SrRu2SiP (I4mm), (100) face, 8.2 Å thick by HSE => theoretical band gap Eg 0.0 eV
Mn2Ir9Rh (P4/mmm), Zn atom occupying a Rh lattice site, 1/4 substitution by GGA-PBEsol (remark: doubtful) => total spin magnetic moment of the cell 11.74 μB
TiRhCu4 (F-43m), neutral Ti-on-Rh antisite, 24-atom cell by HSEsol => density of states N(E) averaged over approximately EF ± 0.4 eV 0.546 states/eV per atom
SrMn2Sb2 (P-3m1), Si atom occupying a Sb lattice site, 1/12 substitution by PBEsol+DMFT => largest persistent d-electron local moment in the paramagnet 4.728 μB, maximum equal-time d-shell moment 4.758 μB
Mn2CoAl (F-43m), Sb atom occupying an Al lattice site, doped with 12.5% antimony by r²SCAN => total spin magnetic moment of the cell 66 μB, largest local spin magnetic moment μ_spin 3.725 μB
Ti4NbN4 (I4/m), neutral Ti-site vacancy, supercell of 36 atoms by HSE => density of states N(E) averaged over approximately EF ± 0.4 eV 0.338 states/eV per atom
NbSn5 (Pmma), neutral Nb-on-Sn antisite (10-fold site), supercell of 24 atoms by HSE => density of states N(E) averaged over approximately EF ± 0.4 eV 0.380 states/eV per atom
CoCuSn2 (P-6m2) by GGA-PBEsol => density of states N(E) averaged over approximately EF ± 0.4 eV 0.717 states/eV per atom
Ba2WO5 (Pnma), Mg substituting for W, 1 in 4 by DD-r²SCANH => theoretical electronic gap between occupied and empty levels 1.450 eV, total spin magnetic moment of the cell 4 μB, largest local spin magnetic moment μ_spin 0.976 μB
Nb5Fe (Cmmm), (100) face, 6.8 Å thick by MACE-MPA-0 (machine-learned potential) => surface energy σ 2.0 J/m2
AgAlO2 (I-42d), (110) face, 8.7 Å thick by TASK => ionisation energy 5.7 eV
PtCu2Al (F-43m) by EAM (force field) => frequency of the lowest Γ-point optical mode (negative values denote imaginary frequencies) 140.4 cm-1
ScHfIrRh (F-43m), Ni atom occupying a Rh lattice site, 1/8 substitution by r²SCAN+rVV10 => substitution energy 1.0 eV
Y2Ir4CoSi3 (P-4m2), Ag atom occupying an Ir lattice site (site 1 of 3), 1/16 substitution by HSE => density of states N(E) averaged over approximately EF ± 0.4 eV 0.400 states/eV per atom, spin polarization near the Fermi level 0.70 %, total spin magnetic moment of the cell 8.556 μB, largest local spin magnetic moment μ_spin 2.229 μB
CaY3 (P-6m2), Hf atom occupying an Y lattice site (next to 12 Y), 1/27 substitution by GGA-PBEsol => substitution energy 0.4 eV
CsRbTl2I4 (P2/m), neutral Tl-site vacancy (site 2 of 2), supercell of 32 atoms by DFT-LDA => total spin magnetic moment of the cell 0.903 μB, largest local spin magnetic moment μ_spin 0.071 μB
Pb2SeTe (Pm), Bi atom occupying a Te lattice site (site 3 of 3), 1/6 substitution by r²SCAN => a-axis length 6.417 Å, unit-cell edge length b 6.339 Å, c 10.07 Å
KNaTa2S6 (Cm) by GGA-PBEsol (remark: doubtful: the gap is so narrow that the bands may be inverted) => conduction-band effective mass 0.07 m_0
La2FeAlO6 (C2/m), N atom occupying an O lattice site (5-fold site), doped with 4.17% nitrogen by GGA-PBEsol => a-axis length 9.380 Å, unit-cell edge length b 5.428 Å, c 5.490 Å, average bond length at the dopant site (2 nearest neighbors) 1.903 Å, relative change in mean atomic volume -0.413 %
Cd2SnBr6 (C2/m), atomically thin sheet, layer number N = 1 by HSE06+D3 => theoretical band gap Eg 3.6 eV
TiFe2Al (Fm-3m), (110) face, 6.1 Å thick by r²SCAN (remark: doubtful) => largest local spin magnetic moment μ_spin 2.508 μB
CaMg3 (P63/mmc), (10-11) surface, 15.7 Å film by HSE => work function Φ 3.5 eV
HfRhAs, thin (10-10)-oriented layer, roughly 11 angstroms thick, using the ordered phase's crystallographic axes by r²SCAN => density of states N(E) averaged over approximately EF ± 0.2 eV 0.620 states/eV per atom
Cd5SSe4 (I-4), neutral Cd-site vacancy (next to 1 S and 3 Se), 30-atom supercell, referenced to the pure elements by r²SCAN => defect formation enthalpy ΔHf 4.1 eV
hexagonal YGaO3 (P63cm), P atom occupying a Ga lattice site, 1/6 substitution by GGA-PBEsol (remark: doubtful: it relaxed to a cell whose proportions differ from the given one's by over 8%) => substitution energy 2.2 eV
Y3Ge2 (P4/mbm) by r²SCAN+D3(BJ) => cell volume per atom 24 Å^3/atom
La2Cu2Ga (C2/m) by GGA-PBEsol (remark: doubtful: it relaxed to a cell whose proportions differ from the given one's by over 8%) => density of states N(E) averaged over approximately EF ± 0.4 eV 0.887 states/eV per atom
Ta2Nb4C3N3 (P-3m1), neutral C interstitial, supercell of 48 atoms by SG4 => density of states N(E) averaged over approximately EF ± 0.4 eV 0.319 states/eV per atom
LaAu2ZnGa (I-4m2), (100) face, 4.3 Å thick by r²SCAN => mean nearest-neighbour distance 2.704 Å, film thickness measured between the outermost atomic centers 2.620 Å, separation of the closest pair of atoms 2.585 Å
Cs2MgCdAs2 (P-4m2) by r²SCAN => cell volume per atom 31 Å^3/atom
SnGeSe3 (P-31m), Bi atom occupying a Sn lattice site, 1/6 substitution by r²SCAN+rVV10 => substitution energy -0.2 eV
Pb4SnSSe4 (C2/m), (010) face, 8.5 Å thick by revTPSS (remark: doubtful: it includes the strain energy of another functional's geometry) => surface energy σ 0.3 J/m2